formula	symmetry	case	method	remark	substitution energy [eV]
TiRu2PbO6	R3	gallium substitutional on lead, substituted fraction x = 1/4	r²SCAN	-	-1.61
NiMo3B3	Cmcm	niobium substitutional on molybdenum (15-fold site), substituted fraction x = 1/18	r2SCAN+rVV10	-	-0.67
W2Ag2O7	P-1	vanadium substitutional on tungsten (5-fold site), substituted fraction x = 1/8	r2SCAN+SOC	doubtful: it includes the strain energy of another functional's geometry	0.67
Os4YLa	F-43m	lutetium substitutional on yttrium, substituted fraction x = 1/4	TM	doubtful: it includes the strain energy of another functional's geometry	-0.04
Ga2PdPtLa	Cmme	silver substitutional on platinum, substituted fraction x = 1/6	optB88-vdW	doubtful: it includes the strain energy of another functional's geometry	1.75
Al2Ga2NP3	Pm	silicon substitutional on aluminum (site 1 of 4), substituted fraction x = 1/8	PBEsol	-	0.69
Ta4SrO11	P6322	zirconium substitutional on tantalum (site 2 of 2), substituted fraction x = 1/8	HSE06	doubtful	1.38
BiGaRbH	P3m1	selenium substitutional on bismuth, substituted fraction x = 1/9	r2SCAN+rVV10	doubtful	-0.68
orthorhombic CaGe2O5	-	silver substitutional on calcium, substituted fraction x = 1/4	r²SCAN	-	8.10
Hf3Te2	I4/mmm	cobalt substitutional on hafnium (10-fold site), substituted fraction x = 1/15	r2SCAN+rVV10	-	1.09
stannite SnZnCu2S4	-	rhodium substitutional on zinc, substituted fraction x = 1/4	r²SCAN	doubtful: the run may have ended in a false, metastable or unconverged electronic or spin state	2.20
Zr5Sb4	P63/mcm	Bi substituting for Sb (8-fold site), 1 in 16	MACE-MPA-0 (machine-learned potential)	-	0.96